Computed values

Mo$_6$AgNi in Pm$\bar{3}$, #200
functional: DFT-PBEsol
bulk resistivity at room temperature: 48.1 μΩ-cm

Mo$_2$SnN in P6$_3$/mmc, #194
functional: DFT-PBEsol
remark: doubtful
bulk resistivity at room temperature: 100.2 μΩ-cm

ScPdSi in P-6m2
functional: DFT (r2SCAN)
remark: doubtful
bulk resistivity at room temperature: 35.4 μΩ-cm

SrAu$_4$Sb in F$\bar{4}$3m, #216
functional: DFT-PBEsol
bulk resistivity at room temperature: 80.9 μΩ-cm

W2RuN in P-6m2
functional: DFT-PBEsol
bulk resistivity at room temperature: 27.3 μΩ-cm

Zr$_2$VN in Immm, #71
functional: DFT (r2SCAN)
bulk resistivity at room temperature: 61.6 μΩ-cm

TaWRu$_4$Ir$_2$ in C2/m, #12
functional: DFT-PBEsol
bulk resistivity at room temperature: 10.4 μΩ-cm

Be$_5$Cu in F$\bar{4}$3m, #216
functional: DFT-PBEsol
bulk resistivity at room temperature: 7.7 μΩ-cm

Zr$_2$W$_2$C$_3$ in R$\bar{3}$m, #166
functional: DFT-PBEsol
bulk resistivity at room temperature: 51.1 μΩ-cm

NbTiSi in P-62m
functional: DFT (r2SCAN)
remark: doubtful
bulk resistivity at room temperature: 102.7 μΩ-cm

Ti$_2$HfC$_3$ in Immm, #71
functional: DFT (r2SCAN)
bulk resistivity at room temperature: 15.5 μΩ-cm

W$_2$Nb$_2$CN$_3$ in Amm2, #38, lattice fixed to that of Ta$_2$Nb$_2$CN$_3$
functional: DFT (r2SCAN)
bulk resistivity at room temperature: 20.1 μΩ-cm

Ti$_4$GaC$_2$Se in P$\bar{6}$m2, #187
functional: DFT (r2SCAN)
bulk resistivity at room temperature: 20.4 μΩ-cm

ScZrSnN in P$\bar{3}$m1, #164
functional: DFT-PBEsol
bulk resistivity at room temperature: 18.1 μΩ-cm

Ti2SiN in R3m
functional: DFT (r2SCAN)
bulk resistivity at room temperature: 11.8 μΩ-cm

TaNb$_2$Mo$_3$ in Cmmm, #65
functional: DFT-PBEsol
bulk resistivity at room temperature: 5.4 μΩ-cm

Hf$_4$GaAlN$_2$ in P$\bar{6}$m2, #187, lattice fixed to that of Ti$_4$GaAlN$_2$
functional: DFT-PBEsol
bulk resistivity at room temperature: 16.5 μΩ-cm

Zn$_3$Ge in Pm$\bar{3}$m, #221, lattice fixed to that of Cu$_3$Ge
functional: DFT (r2SCAN)
bulk resistivity at room temperature: 3.8 μΩ-cm

In$_3$P$_2$As in P$\bar{3}$m1, #164, uniaxially strained by +1% along [0001]
functional: DFT (r2SCAN)
bulk resistivity at room temperature: 48.7 μΩ-cm

MgScCu2 in P63/mmc
functional: DFT (r2SCAN)
bulk resistivity at room temperature: 20.7 μΩ-cm

Hf$_2$Ti$_3$Rh in R$\bar{3}$m, #166
functional: DFT (r2SCAN)
remark: doubtful
bulk resistivity at room temperature: 104.9 μΩ-cm

Ag$_2$CuSn in Imm2, #44
functional: DFT (r2SCAN)
bulk resistivity at room temperature: 10.5 μΩ-cm

Nb$_2$PtSi$_2$ in Immm, #71, lattice fixed to that of Nb$_2$NiSi$_2$
functional: DFT-PBEsol
bulk resistivity at room temperature: 17.4 μΩ-cm

Ir$_3$Mg in Cmmm, #65, lattice fixed to that of Ir$_3$Zn
functional: DFT-PBEsol
bulk resistivity at room temperature: 12.3 μΩ-cm

Ti4InAlC2 in P-6m2
functional: DFT-PBEsol
bulk resistivity at room temperature: 11.7 μΩ-cm

PdNiSi in P4/nmm
functional: DFT-PBEsol
bulk resistivity at room temperature: 10.0 μΩ-cm

Ca2AuAg in Fm-3m
functional: DFT (r2SCAN)
bulk resistivity at room temperature: 11.8 μΩ-cm

CsCl-type LuZn
functional: DFT-PBEsol
bulk resistivity at room temperature: 27.5 μΩ-cm

BaPtZn$_2$Si in I4mm, #107
functional: DFT (r2SCAN)
bulk resistivity at room temperature: 24.8 μΩ-cm

TiPt$_5$P in P4/mmm, #123, lattice fixed to that of ScPt$_5$P
functional: DFT (r2SCAN)
bulk resistivity at room temperature: 75.2 μΩ-cm

Mg$_2$AuZn$_3$ in R$\bar{3}$m, #166
functional: DFT (r2SCAN)
bulk resistivity at room temperature: 9.5 μΩ-cm

Ti$_4$ZnInC$_2$ in P$\bar{6}$m2, #187
functional: DFT-PBEsol
bulk resistivity at room temperature: 28.0 μΩ-cm